Computed values

- α-cristobalite SiO2(101) with a single-silanol density of 4.9 nm⁻², reaction Y-O-H* + ZrCl4 → Y-O-ZrCl3* + HCl (next cycle's ligand exchange; following O-H* + YCp3 → O-Y(C5H5)2* + CpH and then O-Y(C5H5)2* + H2O → O-Y(C5H5)(OH)* + CpH and then O-Y(C5H5)(OH)* + H2O → O-Y(OH)2* + CpH; the grafted Y is bonded to three O and one OH of the surface), slab area 1.63 nm² per cell: r2SCAN+rVV10 (remark: a surface group had already gained or lost an atom, unlike in the equation; includes a rearrangement of the surface; the starting fragment isn't quite the equation's) ZPE correction to the pre-reaction adsorption energy 0.06 eV
- aqueous conversion of [Fe(NH2OH)2(H2O)4]²⁺ (octahedral, quintet, ligand bound by 1 O on N and 1 amine N, protonated at O on N and amine N) to [Fe(NH2OH)2(H2O)3]²⁺ (trigonal bipyramidal, quintet, ligand bound by 2 O on N, protonated at amine N ×2), balanced by liquid water; ligand, in any protonation state: hydroxylamine: ωB97M-V/SMD//B3LYP-D4 with no outer waters (remark: not checked against measurements) standard Gibbs energy difference (products − reactants) at 25 °C 22.2 kJ mol⁻¹
- *(CH3)2NNH2 → *CH3N(CH2)NH2 + *H on CO*-precovered Mo(110), 10.7 CO* nm⁻², cell cross-section 1.12 nm^2: RPBE//rev-vdW-DF2 (remark: the barrier may be too high, as the path starts above the reactants' lowest state; further bonds break past the saddle) ΔΔE_TS (covered − clean, each vs. gas phase) 2.26 eV
- an O vacancy with added F near the interface of Hf0.5Zr0.5O2/SiO2 on Si(001), 0.1 Å into the amorphous Hf0.5Zr0.5O2 from interface 2, the first interface of SiO2 with Hf0.5Zr0.5O2: HSE06 (remark: one site in one model; the defect moves or rebonds away from this site; includes a wider rearrangement of the stack; a lower state of another sort isn't counted; a lower structure may be missing; not checked against measurements) ΔE_pass (molecular F2 reference, EF at Si midgap, negative if exothermic) -4.57 eV, defect passivation energy with HF as the reactant and 1/2 H2 as the byproduct (Fermi energy at the center of the silicon bandgap, negative if exothermic) -1.67 eV
- ScAl7N8 (space group Cm), Er-for-Sc substitution, ordered phase of the alloy: r2SCAN with HSE06 band edges + a polaron self-interaction correction zero-phonon line for electron capture in charge state +1 4.59 eV, Franck–Condon shift for electron capture at charge +1 0.66 eV, mean phonon energy Eph for capture of an electron by the +1 charge state 71 meV, S (Huang–Rhys, lower bound) for e⁻ capture at q = +1 9.3, classical nonradiative multiphonon (NMP) barrier for electron capture in charge state +1 5.90 eV, free-to-bound emission linewidth at 300 K (electron capture in charge state +1) 0.54 eV
- o-hafnia (space group Pca2_1), complex of a Sc-for-Hf substitution and an Al-for-Hf substitution, charge -1, spin 1/2, about C1 symmetry, nucleus: O with 1 Sc at 2.04 Å and 2 Hf at 2.09 to 2.15 Å, 2.81 Å from the atom with the most spin: HSE06 (remark: this charge is never the stable one; the electron may be partly the host's own) PAW-sphere p spin population of the atom 0.029 electrons
- protolysis reaction InF3(g) + HN(CH3)2(g) → In(N(CH3)2)F2(g) + HF(g): collision-limit rate theory on ωB97M-V//ωB97X-D3(BJ) (remark: this method missed its lab check on rates; no saddle was found, and the real rate may be far lower; the pair may be trapped as a complex) upper limit to log10 of the reaction efficiency k/k_coll at 100 °C (high-pressure limit) -4.7, upper limit to log10 of the reaction efficiency k/k_coll at 200 °C (high-pressure limit) -3.9, upper limit to log10 of the reaction efficiency k/k_coll at 300 °C (high-pressure limit) -3.4, upper limit to log10 of the reaction efficiency k/k_coll at 400 °C (high-pressure limit) -3.0
- Pt (space group Fm-3m), free-standing 1.13 nm thick (111) film, 5 atomic layers, with 7.5 O atoms/nm² adsorbed in an ordered layer on the top face, 300 K, current along [1-21]: PBEsol + non-self-consistent spin-orbit coupling (remark: not checked against measurements) width-normalized ballistic conductance at ΔEF = -0.2 eV 17.3 G₀/nm, width-normalized ballistic conductance at ΔEF = -0.1 eV 17.3 G₀/nm, width-normalized ballistic conductance at ΔEF = +0.1 eV 14.6 G₀/nm, width-normalized ballistic conductance at ΔEF = +0.2 eV 14.1 G₀/nm
- monoclinic (P21/c) Hf0.5Zr0.5O2 with Sr on 6.25% of the cation sites and compensating vacancies on 3.12% of the O sites, clamped to the polar phase's (001) plane at +2% biaxial strain, in its own lowest orientation, one quasi-random Hf15Zr15Sr2O62 cell: HSE06 on r2SCAN+rVV10 geometries (remark: not checked against measurements) calculated energy band gap (counting any defect levels) 5.29 eV
- amorphous In-Ga-Zn oxide (In:Ga:Zn = 1:3:6), Zn atom (bonded to 4 O; 3.42 Å from the defect) at an O vacancy holding one H (charge -1; as H on metal; the missing O was bonded to 1 Ga and 3 Zn; nearest metals Zn at 1.7 Å, Ga at 1.8 Å, Zn at 2.1 Å, Zn at 2.1 Å and Ga at 3.4 Å): HSE06 on r2SCAN geometries (remark: such values missed their lab check; a learned potential made the glass; it may ionize in a larger cell; metals trap two of the electrons, and in HSE06 such forms are almost never as stable as charge +1) ⁶⁷Zn quadrupolar coupling constant C_Q -34.9 MHz
- atomic H adsorbed on Si-terminated tetragonal WSi2(112) precovered with 12.1 F per nm², 1.24 nm² cell: rev-vdW-DF2 (remark: this method missed its lab check on clean surfaces; the surface itself rearranges; the layer has a lower arrangement that the search missed; the search may have missed a lower arrangement of the layer; may include a further rebuilding of the surface) ΔEf (vs. H2(g)) -0.39 eV, weakening of adsorption relative to the clean surface (positive if weaker) 0.18 eV
- β-silicon nitride, complex of a Mg-for-Si substitution and an Al-for-Si substitution, energetically preferred configuration in each charge state: r2SCAN (remark: not checked against measurements) V_rel (q = -1, EF = VBM) 11.4 Å³, relaxation volume in charge state -1 with the Fermi level at the conduction band minimum 9.1 Å³, dΔE_f/dε for (001) in-plane biaxial strain (positive in tension), q = -1, εF = 0 at the VBM -388 meV/%, strain derivative of the defect formation energy for uniaxial stress along [100] (tensile strain positive), charge state -1, EF at the VBM, minimum over defect orientations -167 meV/%, strain coefficient of the formation energy (tension positive) for uniaxial loading along [100] with free lateral relaxation, most positive over orientations, charge -1, Fermi level at EV -74 meV/%
- CuBe(111) surface (space group Pm-3m), Cu atom 2.15 Å below the topmost atom on the Be-terminated side of a relaxed 15.4 Å thick (1×1) slab, other side Cu-terminated, cleaved between planes 0.77 Å apart: r2SCAN out-of-plane displacement Δz from the bulk site (positive outward) -0.08 Å, displacement parallel to the surface from the ideal bulk site 0.00 Å, partial charge from Bader analysis -1.26 e, minimum Cu-Be distance 2.151 Å
- diffusion of the pair of substitutional Sb and a vacancy on Si sites along the Σ5 (310)[001] symmetric tilt grain boundary in fluorite CoSi2: PBEsol (remark: not checked against measurements) defect formation energy at the boundary minus that of the same defect in bulk CoSi2 -2.26 eV
- pristine NiSi(010) in the Pnma setting with b as the smallest lattice parameter, surface Ni atom (bonded to 4 Si, and to Zr of the adsorbate; level with the adsorbate-free surface's top heavy atom) beside intact adsorbed ZrCp(NMe2)3, at a coverage of 0.44/nm²: RPBE ΔSCF on r2SCAN+rVV10 geometries (remark: its lab check passed, but had no case like this; the thin slab distorts; the surface is metastable, as it has a lower form; partly dissociated, with a bond stretched by over 18%) XPS chemical shift of Ni 2p3/2 from the substrate component -0.73 eV
- (100) surface of β (C2/m) Ga2O3, Δμ_H2O = -1.5 eV relative to a free H2O molecule at 0 K, lowest-energy termination found: r2SCAN+rVV10 (remark: not checked against measurements) surface energy 0.89 J m-2, adsorbed water coverage 0 H2O per nm²
- MgZnO2 in space group Pmc2₁ with 3.12% In substitution on the Zn sublattice, 6.6×10²⁰ cm⁻³, long-range-ordered alloy, regularly spaced neutral dopants, constrained to the pristine r2SCAN cell, no SO coupling: TASK on r2SCAN geometries (remark: not checked against measurements) electron–dopant scattering potential (rms matrix element × cell volume) for states 0.56 Å⁻¹ apart and 0.78 eV from the band edge 290 eV Å³
- the reactant complex of the gas-phase ligand exchange Sc(MeCp)3 + Al(CH3)3 → Sc(MeCp)2(CH3) + Al(MeCp)(CH3)2, singlet: r2SCAN-D4//ωB97X-D3(BJ) (remark: not checked against measurements) enthalpy minus the summed enthalpies of the isolated reactants, all at 298 K -63.8 kJ mol⁻¹
- 4H-silicon carbide, complex of a Sc-for-Si substitution and an As-for-Si substitution, 4H polytype, charge +1, spin 1/2, on the hexagonal site of Si and the quasi-cubic site of Si, about Cs symmetry, nucleus: C with 4 Si at 1.87 to 1.90 Å, 2.79 Å from the atom with the most spin, mean of 2 alike: r2SCAN on HSE06 geometries (remark: in a test radical the isotropic part was over 25% off the all-electron value) isotropic ¹³C hyperfine coupling constant 19.6 MHz, dipolar ¹³C hyperfine coupling constant T (A∥ = a_iso + 2T) 7.73 MHz
- La/Ta-codoped ZrO2 in the antipolar Pbca phase, 6.25 cation% La and 6.25 cation% Ta, epitaxial constraint: polar phase (001), biaxial strain -2%, orientation of lowest energy for this phase, 1 SQS, Zr28La2Ta2O64: HSE06 on r2SCAN+rVV10 geometries (remark: not checked against measurements) calculated energy band gap (counting any defect levels) 5.07 eV
- V_O–H pair near the Al2O3/Al0.25Ga0.75N(0001) heterointerface, 0.8 Å deep in a-Al2O3 on Ga-face Al0.25Ga0.75N (0001), interface 1: HSE06 (remark: one site in one model; a nearby site is lower; a lower state of another sort isn't counted; a lower structure may be missing; the passivant doesn't stay bonded at the defect; not checked against measurements) hydrogen binding energy relative to the interstitial 4.8 Å inside amorphous Al2O3, with the Fermi level at the Al0.25Ga0.75N valence band maximum (positive if bound) -1.10 eV
- c-boron nitride, Mn-for-B substitution, μ_tot(q = +1) = 1 μB, μ_tot(q = 0) = 2 μB, q = 0 in a metastable atomic configuration: DD-r2SCAN (remark: a lower electronic state was found) charge-state transition level (0/+1) referenced to the VBM 2.52 eV, charge-state transition level (0/+1) under the CBM 4.16 eV
- amorphous Ga-Zn-O with Ga:Zn = 1:5, Zn atom (bonded to 4 O at 1.90 to 2.34 Å), quenched structure 4, no defects: r2SCAN with semicore states (remark: such values missed their lab check; a learned potential made the glass) ⁶⁷Zn quadrupolar coupling constant C_Q 24.0 MHz
- a regular Zn-O bond near the interface of amorphous Al2O3 on amorphous In3GaZn2O8, 0.6 Å into the amorphous In3GaZn2O8 from interface 2, total charge 0, reaction: Zn-O + H2 → Zn-H + H-O: r2SCAN (remark: one path at one site in one model; may include a change elsewhere in the stack; the top is that of the reactants' approach, before the bond breaks; the reactants have a lower arrangement; not checked against measurements) forward barrier height 0.14 eV
- Ni2Al3 (space group P-3m1), freestanding 0.76 nm thick membrane with (10-10) surface orientation, made, conduction along [1-210] at 300 K, 7 layers of atoms, each face ending in aluminum: PBEsol on rescaled r2SCAN geometries (remark: not checked against measurements) width-normalized ballistic conductance at ΔEF = -0.2 eV 4.11 G₀/nm, width-normalized ballistic conductance at ΔEF = -0.1 eV 4.21 G₀/nm, width-normalized ballistic conductance at ΔEF = +0.1 eV 4.79 G₀/nm, width-normalized ballistic conductance at ΔEF = +0.2 eV 5.36 G₀/nm
- surface reaction RuCl4* → RuCl3* + Cl* on aluminum-terminated RuAl(100) precovered with 4.7 C2H5/nm², cell cross-section 1.07 nm^2: harmonic transition-state theory on optB88-vdW//rev-vdW-DF2 (remark: the same calculation in rev-vdW-DF2 missed its lab check on clean surfaces' barriers; the barrier may be too high, as the path starts above the reactants' lowest state; the layer rearranges into a higher form than its reference, and a lower one may exist; may be too fast, as any rise to the separated fragments isn't counted) log10(sr) at 300 °C, with sr the reactive sticking coefficient without blocking by the layer 0.0
- the reaction Si2H6* → 2 SiH3* on Co/Si-terminated CoSi(100) precovered with 3.4 CO per nm², 1.17 nm² cell: RPBE//rev-vdW-DF2 ETS − E(separately adsorbed products) 0.88 eV, TS energy vs. gas-phase reactant -0.65 eV
- amorphous In-Zn-O with In:Zn = 1:5, In atom (bonded to 4 O; to 5 O without the defect; 2.52 Å from the defect) at an O vacancy holding two H (charge +2; as one H on metal and a hydroxyl; the missing O was bonded to 2 In and 2 Zn; nearest metals Zn at 1.9 Å, Zn at 1.9 Å, In at 2.6 Å, In at 2.9 Å and Zn at 3.3 Å): HSE06 on r2SCAN geometries (remark: such values missed their lab check, which had only other elements; a learned potential made the glass; the sign means little, as η is near 1) ¹¹⁵In C_Q -275 MHz
- nonpolar orthorhombic Pbcn polymorph of HfO2 at an Al cation fraction of 12.5% and a compensating O-vacancy site fraction of 3.12%, epitaxial constraint: polar phase (001), biaxial strain -2%, orientation of lowest energy for this phase, 1 SQS, Hf28Al4O62: HSE06 on r2SCAN+rVV10 geometries (remark: not checked against measurements; a more distorted form of the stress-free polar phase is lower) highest occupied level relative to that of the polar Pca2_1 film, aligned at the anions -0.34 eV, conduction band minimum relative to that of the polar Pca21 film (aligned at the anions) -0.10 eV
- [Fe(CH2N5)(CH3N5)(OH)2(H2O)2] in aqueous solution, octahedral, sextet, ligand bound by 2 ring N, protonated at ring N; ligand, in any protonation state: 5-aminotetrazolate: B3LYP-D4/C-PCM with no outer waters harmonic wavenumber of the highest-frequency mode 3824 cm-1
- wurtzite GaN (space group P63mc), Fe on Ga's site next to Sc on Ga's site, charge 0, spin 5/2, about C1 symmetry, nucleus: Sc with 4 N at 2.05 to 2.07 Å, part of the defect, 3.21 Å from the atom with the most spin: DD-PBE0 on HSE06 geometries (remark: not checked against measurements) scandium-45 quadrupole coupling constant (QCC) -5.38 MHz
- α-Al2O3 (space group R-3c), C on O's site next to Zn on Al's site, charge +1, atom: C with 2 O at 1.56 to 1.57 Å, 1 Zn at 2.01 Å and 2 Al at 2.02 to 2.16 Å, part of the defect: PBEsol ΔSCF on r2SCAN geometries (remark: such values missed their lab check; less sure, as charge may have moved towards the hole) C 1s binding energy minus that of carbon substituting for aluminum in charge state +1 -5.03 eV